formula & space group & system & functional & density of states within about 0.2 eV of the Fermi energy [states/eV per atom] \\
\hline
TaSnS$_{2}$Se$_{2}$ & Pm, monoclinic & sheet, 2 layers & DFT-PBE & 0.402 \\
platinum palladium germanide PtPdGe$_{2}$ & Pmc2$_{1}$, orthorhombic & - & DFT-PBEsol & 0.246 \\